Calculated properties

MACE-MPA-0 (machine-learned potential) gives Sr2Cu (space group Fm-3m) a ΔHf of 0.1 eV/atom.
rVV10 gives In3Ga2Al2P7 (space group R3m) (remark: doubtful: it includes the strain energy of another functional's geometry) a ΔHf of -0.4 eV/atom.
rev-vdW-DF2 predicts that Ba7SrSi16 (space group Pm) (remark: doubtful: it includes the strain energy of another functional's geometry) has a ΔHf of -0.3 eV/atom.
PET-OMat-S (machine-learned potential) predicts that Ga4AsSb3 (space group P3m1) has a ΔHf of -0.2 eV/atom.
PET-MAD-S 1.6 (machine-learned potential) gives KHF (space group C2/m) a ΔHf of -1.9 eV/atom.
DFT-HSE06 gives HfVW2 (space group Cmmm) a ΔHf of 0.1 eV/atom.
optB86b-vdW predicts that VNi5 (space group C2/m) (remark: doubtful: it includes the strain energy of another functional's geometry) has a ΔHf of -0.2 eV/atom.
DFT-HSE06 gives Ti3Mo (space group P4/nmm) a ΔHf of 0.0 eV/atom.